## free-standing (001) slab of tetragonal (P42/nmc) HfO<sub>2</sub> with 6 cation layers, indexed on a 3.6 × 3.6 × 5.2 Å cell, at +1.5% biaxial strain, bare
HSE06 on r2SCAN+rVV10 geometries results
remark: not checked against measurements; it may have no barrier to the lower form; only metastable; the k-mesh can miss a band edge
electron affinity (from the bulk band edge, mean of both faces): 2.69 eV

## free-standing (100) slab of tetragonal (P42/nmc) ZrO<sub>2</sub> with 8 cation layers, indexed on a 3.6 × 3.6 × 5.2 Å cell, with 1 H2O taken up on each face per 37 Å² cell
r2SCAN+rVV10 results
remark: not checked against measurements; it may have no barrier to the lower form; sensitive to the arrangement of H; only metastable; the k-mesh can miss a band edge
electron affinity (from the bulk band edge, mean of both faces): 2.17 eV

## free-standing (110) slab of tetragonal (P42/nmc) Hf<sub>0.5</sub>Zr<sub>0.5</sub>O<sub>2</sub> with 6 cation layers, indexed on a 3.6 × 3.6 × 5.2 Å cell, Hf and Zr in alternate planes, with 2 × (O replaced by 2 F) on each face per 26 Å² cell
HSE06 on r2SCAN+rVV10 geometries results
remark: not checked against measurements; it may have no barrier to the lower form; only metastable; the k-mesh can miss a band edge
electron affinity (from the bulk band edge, mean of both faces): 3.15 eV